Cd2Zn6S7Se (space group P3m1), -0.8% biaxial strain in the (0001) plane; PBEsol (remark: doubtful); mean in-plane stress σ∥ (positive = tensile): -1.097 GPa
intermetallic FePtNi6 (space group P4/mmm), +3% biaxial strain in the (001) plane; PBEsol; mean in-plane stress σ∥ (positive = tensile): 6.585 GPa
tungsten sulfide WS3 (space group Pm-3m), +1.5% biaxial strain in the (001) plane; PBEsol; mean in-plane stress σ∥ (positive = tensile): 3.411 GPa
Mo2SeTe3 (space group P-6m2), -3% biaxial strain in the (0001) plane, other dimensions held; rev-vdW-DF2; mean in-plane stress σ∥ (positive = tensile): -5.861 GPa
m-HfO2, +1.5% biaxial strain in the (001) plane, other dimensions held; PBE; mean in-plane stress σ∥ (positive = tensile): 7.318 GPa
Li6 O6 Te1 (space group R-3), +3.6% biaxial strain in the (0001) plane, other dimensions held; PBE; mean in-plane stress σ∥ (positive = tensile): 5.635 GPa
Cd5 Mg1 S3 Te3 (space group Pm), +2.4% biaxial strain in the (001) plane; PBE; mean in-plane stress σ∥ (positive = tensile): 1.762 GPa
ordered Cd0.2Zn0.8O (space group Cm), +1.6% biaxial strain in the (001) plane, other dimensions held; PBEsol; mean in-plane stress σ∥ (positive = tensile): 4.364 GPa
orthorhombic Ba2LaCu3O7, +3% biaxial strain in the (001) plane, other dimensions held; PBEsol; mean in-plane stress σ∥ (positive = tensile): 8.509 GPa
S3 Se2 Te3 W4 (space group Pm), +3% biaxial strain in the (001) plane, other dimensions held; r2SCAN+rVV10; mean in-plane stress σ∥ (positive = tensile): 5.933 GPa
β-Ge3N4, +2.4% biaxial strain in the (0001) plane; PBEsol; mean in-plane stress σ∥ (positive = tensile): 9.343 GPa
ordered Si0.5Ge0.5 (space group Pmm2), +3% biaxial strain in the (001) plane; r2SCAN; mean in-plane stress σ∥ (positive = tensile): 4.391 GPa
hafnium cobalt germanide Hf4Co7Ge6 (space group Im-3m), +1.5% biaxial strain in the (110) plane; PBE (remark: doubtful); mean in-plane stress σ∥ (positive = tensile): 5.164 GPa
ordered W0.5Mo0.5Te2 (space group P-6m2), +3% biaxial strain in the (0001) plane; rev-vdW-DF2; mean in-plane stress σ∥ (positive = tensile): 4.118 GPa
brunogeierite (GeFe2O4), +1.5% biaxial strain in the (111) plane; PBEsol (remark: doubtful); mean in-plane stress σ∥ (positive = tensile): 3.123 GPa
scandium copper indium oxide ScCu2InO4 (space group P-3m1), +3% biaxial strain in the (0001) plane, other dimensions held; r2SCAN; mean in-plane stress σ∥ (positive = tensile): 7.415 GPa
NiCu5 (space group C2/m), -1% biaxial strain in the (001) plane; PBEsol (remark: doubtful); mean in-plane stress σ∥ (positive = tensile): -3.865 GPa
barium lead tin oxide BaPbSn2O6 (space group P4/mmm), -1.6% biaxial strain in the (001) plane; PBE; mean in-plane stress σ∥ (positive = tensile): -4.912 GPa
Hf3Zr2O10 (space group I4/mmm), +3% biaxial strain in the (001) plane; r2SCAN; mean in-plane stress σ∥ (positive = tensile): 17.92 GPa
wurtzite ZnS, -3.6% biaxial strain in the (11-20) plane, other dimensions held; revPBE (remark: doubtful); mean in-plane stress σ∥ (positive = tensile): -6.360 GPa
aluminum indium gallium antimonide AlInGa2Sb4 (space group Pm), +1.6% biaxial strain in the (001) plane; PBE (remark: doubtful: the k-mesh, or the interpolation on it, may be too coarse); mean in-plane stress σ∥ (positive = tensile): 1.331 GPa
cubic CdF2, -3.6% biaxial strain in the (001) plane, other dimensions held; PBEsol; mean in-plane stress σ∥ (positive = tensile): -10.86 GPa
HfGeW2O10 (space group Pmm2), -2% biaxial strain in the (001) plane; PBEsol; mean in-plane stress σ∥ (positive = tensile): -9.380 GPa
rhombohedral BaTiO3 (space group R3m), +3% biaxial strain in the (0001) plane; PBE; mean in-plane stress σ∥ (positive = tensile): 6.839 GPa